Compound, Symmetry, Theory, Result
barium lanthanum silver fluoride Ba2LaAgF8, I4/mmm, RS-DDH, computed energy gap 7.9 eV
manganese chromium copper nitride MnCr2CuN, P4/mmm, MACE-MPA-0 (machine-learned potential), bulk elastic modulus 172 GPa